| formula | method | remark | bond dissociation energy at 0 K [eV] |
|---|---|---|---|
| gas-phase MoO2H fragmenting into Mo(O)H and atomic oxygen | B2GP-PLYP-D3(BJ)//ωB97X-D3(BJ) | not checked against measurements | 6.73 |